Calculated properties

orthorhombic Na3La2(BO3)3 [Amm2, #38] by DFT (r2SCAN) => electron density of states mass 0.60 m_e, effective density of conduction states at 300 K 1.2e+19 per cm³, distance to the next conduction band 1.09 eV, hole mass 5.2 m_e, hole density of states mass 7.0 m_e, effective density of valence states at 300 K 4.6e+20 per cm³
triclinic Mn12O7F17 [P1, #1] by r2SCAN+U => electron density of states mass 8.4 m_e, effective density of conduction states at 300 K 6.1e+20 per cm³, distance to the next conduction band of its spin 0.15 eV, hole mass 8.9 m_e, hole density of states mass 8.3 m_e, effective density of valence states at 300 K 6e+20 per cm³
tetragonal Li6CrCl8 [I4/mmm, #139] by r2SCAN+U => electron density of states mass 3.1 m_e, effective density of conduction states at 300 K 1.4e+20 per cm³, distance to the next conduction band of its spin 4.02 eV, distance to the conduction bottom of the other spin 2.05 eV, hole mass 4.2 m_e, hole density of states mass 2.4 m_e
Rb2CoTe2 [Ibam] by r2SCAN+rVV10 => electron density of states mass 14 m_e, effective density of conduction states at 300 K 1.3e+21 per cm³, distance to the next conduction band of its spin 0.03 eV, hole mass 3.4 m_e, hole density of states mass 7.9 m_e, effective density of valence states at 300 K 5.6e+20 per cm³
monoclinic Rb2Na2CeSe4 [C2/m, #12] by r2SCAN+rVV10 => electron density of states mass 33 m_e, effective density of conduction states at 300 K 4.7e+21 per cm³, distance to the next conduction band 0.01 eV, hole mass 3.4 m_e, hole density of states mass 5.5 m_e, effective density of valence states at 300 K 3.3e+20 per cm³
monoclinic Ag2V2O7 [C2/m, #12] by DFT (r2SCAN) => electron density of states mass 3.1 m_e, effective density of conduction states at 300 K 1.4e+20 per cm³, distance to the next conduction band of its spin 2.16 eV, hole mass 3.6 m_e, hole density of states mass 8.5 m_e, effective density of valence states at 300 K 6.3e+20 per cm³
orthorhombic Ca2MgCrN4 [Pmn21, #31] by DFT (r2SCAN) => electron density of states mass 5.3 m_e, effective density of conduction states at 300 K 3e+20 per cm³, distance to the next conduction band 0.06 eV, hole mass 2.2 m_e, hole density of states mass 2.3 m_e, effective density of valence states at 300 K 8.6e+19 per cm³
SrCrSi4O10 [P4/ncc] by r2SCAN+U => electron density of states mass 0.66 m_e, effective density of conduction states at 300 K 1.3e+19 per cm³, distance to the next conduction band of its spin 0.34 eV, hole density of states mass 37 m_e, effective density of valence states at 300 K 5.6e+21 per cm³, distance to the next valence band of its spin 0.00 eV
KNiPaO4 [Imma] by r2SCAN+U => electron density of states mass 16 m_e, effective density of conduction states at 300 K 1.6e+21 per cm³, distance to the next conduction band of its spin 0.00 eV, hole mass 12 m_e, hole density of states mass 11 m_e, effective density of valence states at 300 K 8.6e+20 per cm³
rhombohedral Ba3CaRhO6 [R-3c, #167] by DFT (r2SCAN) => electron density of states mass 3.4 m_e, effective density of conduction states at 300 K 1.6e+20 per cm³, distance to the next conduction band of its spin 0.00 eV, distance to the conduction bottom of the other spin 2.22 eV, hole mass 4.4 m_e, hole density of states mass 4.5 m_e
orthorhombic Ba3CrN4 [Pbca, #61] by DFT (r2SCAN) => electron density of states mass 1.5 m_e, effective density of conduction states at 300 K 4.6e+19 per cm³, distance to the next conduction band 0.00 eV, hole mass 11 m_e, hole density of states mass 13 m_e, effective density of valence states at 300 K 1.1e+21 per cm³
SrMnHfN3 [P21/m] by DFT (r2SCAN) => electron density of states mass 1.7 m_e, effective density of conduction states at 300 K 5.8e+19 per cm³, distance to the next conduction band of its spin 0.56 eV, hole mass 0.86 m_e, hole density of states mass 1.7 m_e, effective density of valence states at 300 K 5.6e+19 per cm³